Crystal, Space group, Case, Theory, Remark, Result
gaseous Ti(NHMe)(OMe)3, -, name: trimethoxo(methylamido)titanium, ωB97M-V without VV10//ωB97X-D3(BJ), -, μ 0.70 D
Si3N4/GaN(1-100), -, Ga atom (bonded to 1 H at 1.54 Å and 3 N at 1.97 to 2.00 Å; 0.7 Å into the GaN from the interface) in a stack, PBEsol ΔSCF on HSE06 geometries, atoms' shifts narrowly missed their lab check; one small model of the interface, core-level shift (CLS) of Ga 2p from its mean binding energy at interior sites of the GaN -0.23 eV; initial-state contribution to the Ga 2p core-level shift relative to the mean line inside the GaN -0.18 eV; final-state screening component of the Ga 2p XPS shift from the mean line in the bulk-like region of the GaN -0.05 eV
cassiterite (tin dioxide), -, "O interstitial, charge +1, spin 1/2, about C1 symmetry, nucleus: O with 1 O at 1.31 Å and 2 Sn at 2.09 to 2.34 Å, part of the defect and with the most spin, mean of 2 alike", r2SCAN on HSE06 geometries, -, ∫(ρ↑ − ρ↓) dV over the atom's Voronoi cell 0.438 electrons
amorphous InGaZnO4 quenched at 270 K/ps, -, "O atom (bonded to 2 Ga; 3.07 Å from the defect) at an O vacancy (charge 0; the missing O was bonded to 2 In and 1 Zn; nearest metals Zn at 1.7 Å, In at 1.8 Å, In at 2.3 Å, Ga at 3.2 Å and Ga at 3.2 Å)", r²SCAN, such values missed their lab check; a learned potential made the glass, electric quadrupole coupling constant C_Q of the O-17 nucleus 4.67 MHz; EFG tensor asymmetry 0.81
"TiN (100), bare", -, "reaction [C6H13S]* + Ru(tmm)(CO)3 → [C6H13S]Ru(tmm)(CO)2* + CO (Ru(tmm)(CO)3 = tricarbonyl(trimethylenemethane)ruthenium) at a full inhibitor layer of hexanethiol (bound by HexSH → C6H13S* + ½ H2; 5.6 per nm²), less one molecule per cell,, 1.78 nm² cell, gas at 10 Pa", transition-state theory on rev-vdW-DF2//r2SCAN+rVV10, not checked against measurements; a higher saddle may lie on the way; an unconfirmed saddle; its electronic state is in doubt; other bonds change too; with estimated vibrations, Arrhenius activation energy of the reaction from the adsorbed state at 250 °C 3.20 eV; log10[k(250 °C)/s⁻¹] for the adsorbed precursor state reacting -19.6
gas-phase reaction AsH2(OSiMe3) → AsH2 + OSiMe3, -, -, ωB97M(2)//PBE0-D3(BJ), not checked against measurements, reaction enthalpy for bond cleavage at 298 K 341.5 kJ/mol
perovskite SrTiO3 with 1 Sr replaced by La and 1 Ti by Ga in a supercell of 8 formula units, -, "one quasi-random cell, stress-free, space group P1, pseudocubic axes a ≤ b ≤ c, single domain at 0 K and fixed strain", r2SCAN+rVV10 with PBEsol's Born charges and ε∞, "this method missed its lab check; a very soft mode makes the permittivity uncertain along one axis; functionals disagree on how polar it is; the cell is polar, so this may be a frozen ferroelectric's response; its symmetry isn't settled; omits the quantum motion that keeps real SrTiO3 non-polar", lowest principal static dielectric constant 243; intermediate principal component of the diagonalized static dielectric tensor 293; largest principal static dielectric constant 494
nickel monoaluminide (NiAl), Pm-3m, "freestanding [110]-oriented nanowire, 1.46 nm in diameter,, 58 atoms per repeat, as Al29Ni29", PBEsol on rescaled r2SCAN geometries, this method missed its lab check on elements' work functions, work function 4.40 eV
amorphous In-Ga-Zn oxide (In:Ga:Zn = 1:1:2), -, "O atom (bonded to 3 Ga; 3.13 Å from the defect) at interstitial H (charge -1; as H on metal; nearest metals Zn at 1.7 Å, In at 1.9 Å, Zn at 2.3 Å, Zn at 2.9 Å and Ga at 3.1 Å)", r²SCAN, such values missed their lab check; a learned potential made the glass; usually not the lowest form at this charge; includes a lasting rearrangement of the glass, electric quadrupole coupling constant C_Q of the O-17 nucleus 5.50 MHz; EFG tensor asymmetry 0.61
"CH3NH2(ads) → CH2NH2(ads) + H(ads) on C54-TiSi2(131) (Si/Ti termination, a < b < c)", -, -, optB88-vdW//rev-vdW-DF2, not checked against measurements, ΔE of reaction with adsorbates at infinite separation 0.41 eV
CH3 adsorbed on Rh(111) with a precoverage of 9.9 CO nm⁻², -, 1.01 nm² cell, optB88-vdW//rev-vdW-DF2, the same calculation in rev-vdW-DF2 missed its lab check on clean surfaces, adsorption energy E_ads (negative = bound) -1.66 eV; shift in adsorption energy vs. the clean surface (positive if weaker) 0.34 eV
amorphous indium gallium zinc oxide with an atomic ratio of In:Ga:Zn = 3:1:2, -, "Ga atom (bonded to 5 O at 1.82 to 2.12 Å), defect-free, quenched sample 1", LAK on r2SCAN geometries, such values missed their lab check; a learned potential made the glass, C_Q(⁷¹Ga) -17.9 MHz